When a Si atom (bonded to 4 O at 1.62 to 1.63 Å; 4.1 Å into the amorphous SiO2 from the interface) in a stack of model 3 of the SiO2/Si(001) interface is calculated with r2SCAN ΔSCF on HSE06 geometries (remark: atoms' shifts narrowly missed their lab check; one small model of the interface; the frozen core made Si's shifts 12% too large in test molecules; includes this model's interface dipole), the core-level shift (CLS) of Si 2p from its mean binding energy at interior sites of the silicon layer is 4.52 eV.
We ran r2SCAN ΔSCF on gallium at a substitutional site next to a carbon interstitial defect (Ga_{Si}–C_{i}) in diamond cubic Si (charge -1, atom: Si with 1 C at 1.81 Å, 3 Si at 2.33 to 2.47 Å and 1 Ga at 2.60 Å, 1.8 Å from the defect) (remark: such values missed their lab check; one k-point can split like atoms by about 0.3 eV; the frozen core may make Si's shifts 10 to 20% too large) and found that its ΔEB(Si 2p) relative to the perfect crystal is -0.18 eV, its initial-state contribution to the Si 2p core-level shift relative to the perfect crystal is -0.22 eV and its final-state contribution to the Si 2p core-level shift relative to the perfect crystal is 0.04 eV.
When a Si atom (bonded to 4 C at 1.84 to 1.92 Å; 1.8 Å from the defect's centre; 1.3 Å into the 4H-SiC from the interface at the C face (000-1) of 4H-SiC) at a C dangling bond (backed by three Si) (charge 0; spin moment 1 μB; 0.9 Å into the 4H-SiC from the interface at the C face (000-1) of 4H-SiC) in a stack of atomistic model 2 of SiO2 on the basal planes of 4H-SiC is calculated with HSE06 ΔSCF (remark: atoms' shifts narrowly missed their lab check; one small model of the interface; the mean of any spin-split line; the frozen core made Si's shifts 12% too large in test molecules), the EB(Si 2p) − ⟨EB⟩(Si 2p inside defect-free 4H-SiC) is -0.02 eV.